Calculated properties

r2SCAN+rVV10 gives N₈Zr₇ (C2/m) an optical transmission window width above the lowest-energy plasmon of 0.00 eV, an energy width of the hyperbolic regime of 0.00 eV, a C*ab of 46, a L* of 67, a CIE a* of 20 and a CIELAB yellow-blue coordinate b* of 41.
DFT-r2SCAN gives AlCr4S8 (F-43m) a magnetic moment of 0.85 Bohr magnetons per atom.
r2SCAN+rVV10 gives Ba₂CuNi₂ (R-3m) an atomic volume of 27.7 Å³ per atom.
DFT-r2SCAN gives RhRu₃ (P6₃/mmc) an atomic volume of 13.5 Å³ per atom.
r2SCAN+rVV10 gives Na2[B(OH)4]Cl (P4/nmm) a G of 24 GPa and a Young modulus of 60 GPa.
Boltzmann equation in r2SCAN+rVV10 predicts that CdSeTeZn (R3m) has a fraction of the phonon thermal conductivity carried by interband tunneling at 300 K (r2SCAN BTE) of 1.06 %, a ratio of maximum to minimum directional lattice thermal conductivity at 300 K from the Boltzmann transport equation with the r2SCAN functional of 1.13, a smallest principal value of the lattice thermal conductivity tensor at 300 K from the Boltzmann transport equation with r²SCAN of 6.23 W/m·K, an average relative linewidth ⟨Γ/ω⟩ at 300 K from the r2SCAN phonon Boltzmann equation of 1.88 % and a mean phonon thermal conductivity κph at 300 K calculated using r2SCAN with van der Waals corrections of 6.76 W/m·K.
DFT-HSE06 predicts that AlInS₄Zn (I-4) has a computed min. direct gap of 3.34 eV.
DFT-r2SCAN gives the (01-12) HfNa₂O₆W surface (R-3) an ionisation energy of 5.41 eV.
DFT-r2SCAN gives PdIn2 (Fm-3m) a B0 of 90 GPa.
the Boltzmann equation for a metal (r2SCAN, scaled by Ziman's formula, with PBEsol's spin-orbit correction) predicts that Hf₃Se₂ (I4/mmm) has a Ziman resistivity ρe-ph at T = 77 K (r²SCAN plus SOC correction, if any) of 5.81 micro-ohm cm.
r2SCAN, for the best-conducting or the mean polarisation predicts that γ-zirconium monohydride (remark: above a zero of ε1 at 2.33 eV that is too damped to count) has a lowest plasmon excitation energy (polarization-averaged or polarized along the best-conducting direction) of 8.12 eV.
r2SCAN+U predicts that O₆Sr₂TeZn (R-3) has a density ρ of 6.13 g/cc.